Crystal & Case & Functional & Remark & Isotropic ⁶⁹Ga hyperfine interaction A$_{iso}$ [MHz] & Principal value of A(⁶⁹Ga) with the smallest magnitude [MHz] & ⁶⁹Ga hyperfine coupling A$_{yy}$ (intermediate-magnitude principal value) [MHz] & ⁶⁹Ga hyperfine principal value (largest in magnitude) [MHz] \\
\hline
Ga$_{2}$O$_{3}$ (amorphous) & Ga atom (neighbours O at 1.82, 1.85, 1.86 and 1.87 Å; nearest metal Ga at 3.05 Å; 5.21 Å from the defect) at an O vacancy holding one H (charge 0; as H on metal; the missing O was bonded to 4 Ga; nearest metals Ga at 1.7 Å, Ga at 2.2 Å, Ga at 2.2 Å, Ga at 2.3 Å and Ga at 3.4 Å) & LAK on r2SCAN geometries & not checked against measurements; a learned potential made the glass; the isotropic part lacks core polarization; this form is never the stable one in HSE06 & 86.0 & 83.0 & 84.0 & 90.0 \\
amorphous multicomponent oxide with In, Ga and Zn cations in a mole ratio of 1:3:2 & Ga atom (neighbours O at 1.82, 1.85, 1.85 and 1.92 Å; nearest metal In at 3.01 Å; 4.56 Å from the defect) at an O vacancy with one H 2.4 Å away (charge 0; as H on metal; the missing O was bonded to 2 In, 1 Ga and 1 Zn; the metals nearest to the vacant site are In at 2.0 Å, In at 2.1 Å, Ga at 2.2 Å, Zn at 2.5 Å and Zn at 3.6 Å) & HSE06 on r2SCAN geometries & not checked against measurements; a learned potential made the glass; this method's Ga and In couplings were 30 to 70% too small in two measured radicals; the isotropic part lacks core polarization; this form is never the stable one in HSE06 & 119 & 113 & 113 & 131 \\
amorphous InGaZnO4 (cooled at 3 K/ps) & Ga atom (neighbours O at 1.81, 1.93, 1.99 and 2.32 Å; H at 1.68 Å; nearest metal Zn at 3.10 Å; 1.68 Å from the defect) at an O vacancy holding one H (charge 0; as H on metal; the missing O was bonded to 3 Ga; nearest metals Ga at 1.7 Å, Ga at 1.9 Å, Ga at 2.2 Å, Ga at 3.0 Å and Zn at 3.4 Å) & HSE06 on r2SCAN geometries & not checked against measurements; a learned potential made the glass; this method's Ga and In couplings were 30 to 70% too small in two measured radicals; the isotropic part lacks core polarization; this form is never the stable one in HSE06 & 481 & 452 & 452 & 539 \\
amorphous multicomponent oxide with In, Ga and Zn cations in a mole ratio of 1:1:2 & Ga atom (neighbours O at 1.82, 1.88 and 1.91 Å; nearest metal Zn at 2.89 Å; 4.85 Å from the defect) with the most spin in its sphere at an O vacancy (charge +1; the missing O was bonded to 2 Ga and 1 Zn; nearest metals Ga at 1.9 Å, Zn at 2.3 Å, Ga at 2.4 Å, Zn at 3.1 Å and Ga at 3.5 Å) & LAK on r2SCAN geometries & not checked against measurements; a learned potential made the glass; the isotropic part lacks core polarization; this form is never the stable one in HSE06 & 2021 & 1954 & 1955 & 2153 \\
amorphous Ga-Zn oxide (Ga:Zn = 1:1) & Ga atom (neighbours O at 1.85, 1.89 and 1.93 Å; H at 2.03 Å; nearest metal Zn at 2.95 Å; 1.92 Å from the defect) with the most spin in its sphere at an O vacancy holding one H (charge 0; as H on metal; the missing O was bonded to 3 Ga; nearest metals Ga at 1.9 Å, Ga at 2.0 Å, Ga at 2.4 Å, Zn at 2.9 Å and Zn at 3.4 Å) & r2SCAN meta-GGA & not checked against measurements; a learned potential made the glass; it may ionize in a larger cell; this method's Ga and In couplings were 30 to 70% too small in two measured radicals; the isotropic part lacks core polarization; this form is never the stable one in HSE06 & 3160 & 3106 & 3107 & 3265 \\
amorphous InGaO_x (In/Ga = 1/2) & Ga atom (neighbours O at 1.82, 1.88 and 1.98 Å; H at 2.13 Å; nearest metal Ga at 3.06 Å; 1.82 Å from the defect) with the most spin in its sphere at an O vacancy holding one H (charge 0; as H on metal; the missing O was bonded to 1 In and 2 Ga; nearest metals Ga at 1.8 Å, Ga at 1.9 Å, In at 2.5 Å, In at 3.3 Å and Ga at 3.4 Å) & r2SCAN meta-GGA & not checked against measurements; a learned potential made the glass; this method's Ga and In couplings were 30 to 70% too small in two measured radicals; the isotropic part lacks core polarization; this form is never the stable one in HSE06 & 2279 & 2219 & 2220 & 2397 \\